According to r2SCAN+rVV10, rock-salt-structured CaO with Ca-site Sr substitution (4 in 16 f.u.) (one quasi-random cell, stress-free, space group Fmm2) (remark: not checked against measurements) has a mean distance between calcium and its coordinating neighbours of 2.417 Å, a shortest Ca–X bond (X = any bonded atom) of 2.331 Å, an effective number of nearest neighbors around Ca of 6, a maximum deviation of calcium from its ideal crystallographic position of 0.04 Å, a mean distance between strontium and its coordinating neighbours of 2.493 Å and a shortest Sr–X bond (X = any bonded atom) of 2.420 Å.